With PBEsol on HSE06 geometries, we obtain for the Lu_Hf–Ti_Hf center in m-HfO2 (charge +2, spin 3/2, about C1 symmetry, nucleus: Hf with 7 O at 2.03 to 2.29 Å, 2.29 Å from the atom with the most spin) (remark: hardly checked against measurements for such a metal; the isotropic part lacks core polarization) an isotropic hyperfine coupling constant of ¹⁷⁷Hf of -8.13 MHz and a ¹⁷⁷Hf anisotropic hyperfine parameter b (A∥ = a + 2b) of -0.01 MHz.